Calculated properties

- orthorhombic HfLiRbS3 (#63): r2SCAN rms displacement along one axis at 298 K (Rb) 0.138 Å, rms displacement along one axis at 298 K (Li) 0.117 Å, rms displacement along one axis at 298 K (Hf) 0.090 Å, rms displacement along one axis at 298 K (S) 0.093 Å
- monoclinic GeMgO8P2 (#12): r2SCAN rms displacement along one axis at 298 K (Mg) 0.089 Å, rms displacement along one axis at 298 K (Ge) 0.058 Å, rms displacement along one axis at 298 K (P) 0.058 Å, rms displacement along one axis at 298 K (O) 0.075 Å
- rhombohedral KLaO2 (#166): r2SCAN rms displacement along one axis at 298 K (K) 0.124 Å, rms displacement along one axis at 298 K (La) 0.078 Å, rms displacement along one axis at 298 K (O) 0.096 Å
- CsAgCl2 (Cmcm): r2SCAN+rVV10 rms displacement along one axis at 298 K (Cs) 0.162 Å, rms displacement along one axis at 298 K (Ag) 0.182 Å, rms displacement along one axis at 298 K (Cl) 0.161 Å
- Lu2Cu2O5 (Pna21): r2SCAN rms displacement along one axis at 298 K (Lu) 0.069 Å, rms displacement along one axis at 298 K (Cu) 0.079 Å, rms displacement along one axis at 298 K (O) 0.078 Å
- K2CaSi2O5(CO3) (P6322): r2SCAN rms displacement along one axis at 298 K (K) 0.115 Å, rms displacement along one axis at 298 K (Ca) 0.086 Å, rms displacement along one axis at 298 K (Si) 0.075 Å, rms displacement along one axis at 298 K (C) 0.087 Å, rms displacement along one axis at 298 K (O) 0.115 Å
- triclinic BaO3V (#1): r2SCAN+U rms displacement along one axis at 298 K (Ba) 0.080 Å, rms displacement along one axis at 298 K (V) 0.070 Å, rms displacement along one axis at 298 K (O) 0.082 Å
- orthorhombic FeSiZr (#62): r2SCAN rms displacement along one axis at 298 K (Zr) 0.060 Å, rms displacement along one axis at 298 K (Fe) 0.068 Å, rms displacement along one axis at 298 K (Si) 0.067 Å
- stannite CuInS4Zn2 (#121): r2SCAN rms displacement along one axis at 298 K (Cu) 0.123 Å, rms displacement along one axis at 298 K (Zn) 0.106 Å, rms displacement along one axis at 298 K (In) 0.099 Å, rms displacement along one axis at 298 K (S) 0.093 Å
- monoclinic MoO6ScSr2 (#14): r2SCAN+U rms displacement along one axis at 298 K (Sr) 0.087 Å, rms displacement along one axis at 298 K (Sc) 0.061 Å, rms displacement along one axis at 298 K (Mo) 0.054 Å, rms displacement along one axis at 298 K (O) 0.090 Å
- Ba2In2O5 (C2/m): r2SCAN rms displacement along one axis at 298 K (Ba) 0.097 Å, rms displacement along one axis at 298 K (In) 0.079 Å, rms displacement along one axis at 298 K (O) 0.107 Å
- triclinic MgMoO4·H2O (#2): r2SCAN rms displacement along one axis at 298 K (Mg) 0.088 Å, rms displacement along one axis at 298 K (Mo) 0.080 Å, rms displacement along one axis at 298 K (O) 0.117 Å, rms displacement along one axis at 298 K (H) 0.201 Å